First-principles data

[LDA] NbC on twelve Al–N bilayers on −2%-strained GaN with In in plane 3 of the channel (remark: planes in order from the GaN): sheet density = 21.2 10¹²/cm², mean barrier height = 2.27 eV, least buckling of a nitride plane = 0.58 Å, depth of the electron gas = 5.59 Å, subband splitting = 1.17 eV
[LDA] NbN/10 ML AlN/GaN under +0% strain with In in channel plane 4 (remark: planes in order from the GaN): sheet density = 31.9 10¹²/cm², mean barrier height = 1.68 eV, least buckling of a nitride plane = 0.54 Å, depth of the electron gas = 7.34 Å, subband splitting = 1.00 eV
[GGA-PBEsol] TiC/(AlN)_11/GaN structure at ε = +0% with In in atomic plane 2 of the channel (remark: planes in order from the GaN): sheet density = 14.8 10¹²/cm², mean barrier height = 2.12 eV, least buckling of a nitride plane = 0.57 Å, depth of the electron gas = 3.67 Å, subband splitting = 0.819 eV